Simulation summary

At the r2SCAN level, the (122) surface of ZrTi2Cr3Ge3 [Amm2] shows a surface energy of 1.88 J/m².
At the r2SCAN level, the (100) surface of LuCoC [P21/c] (no spin) shows a surface energy of 1.22 J/m².
At the r2SCAN level, a Na<sub>7</sub>VO<sub>6</sub>(001) slab [Pna2<sub>1</sub>, No. 33] (remark: may be polar) shows a surface energy of 0.49 J/m².
According to r2SCAN, a RbBa<sub>5</sub>Nb<sub>2</sub>Te<sub>10</sub>(100) slab [I422, No. 97] has a surface energy of 0.29 J/m².
According to r2SCAN, the (10-11) surface of Hf3SbAs2 [P63/mmc] has a surface energy of 1.07 J/m².
According to r2SCAN, a Fe<sub>2</sub>AlGe(301) slab [I4/mmm, No. 139] has a surface energy of 1.19 J/m².
According to r2SCAN+rVV10, the (010) surface of K2SiC23N(PF6)F6 [P1] has a surface energy of 0.27 J/m².
At the r2SCAN+U level, the (10-10) surface of LuCuO3 [P6122] shows a surface energy of 0.98 J/m².
At the r2SCAN level, a Ca<sub>2</sub>TiVN<sub>4</sub>(001) slab [P2<sub>1</sub>/m, No. 11] shows a surface energy of 0.99 J/m².
According to r2SCAN, a Fe<sub>6</sub>SiB(120) slab [P2<sub>1</sub>/m, No. 11] has a surface energy of 1.99 J/m².
According to r2SCAN, the (310) surface of Zr3VPd4Pb4 [P-43m] has a surface energy of 1.43 J/m².
At the PBEsol level, a BaTaO<sub>3</sub>(100) slab [Pm-3m, No. 221] shows a surface energy of 1.29 J/m².